First-principles data

[r2SCAN] CuInSiSe4 in I-4, no. 82: lattice thermal conductivity in its best direction at 300 K by the Boltzmann equation in r2SCAN = 6.28 W/(m K)
[Boltzmann equation in r²SCAN] lanthanum gallium oxide (La3GaO6) in Cmc21, no. 36: share of the lattice thermal conductivity that is tunnelling between modes at 300 K by the Boltzmann equation in r2SCAN = 11.48 %, ratio of the best direction's lattice thermal conductivity to the worst's at 300 K by the Boltzmann equation in r2SCAN = 1.65, lattice thermal conductivity in its worst direction at 300 K by the Boltzmann equation in r2SCAN = 2.54 W/(m K), mean width of the phonons, as a share of their frequency, at 300 K by the Boltzmann equation in r2SCAN = 2.58 %, mean lattice thermal conductivity at 300 K by the Boltzmann equation in r2SCAN = 3.23 W/(m K)
[r²SCAN+rVV10] ordered Mg0.5Hg0.5Te(01-18) slab in R3m, no. 160: surface energy = 0.36 J/m²
[r²SCAN+rVV10] chalcopyrite cadmium silicon arsenide: volume = 23.7 Å³ per atom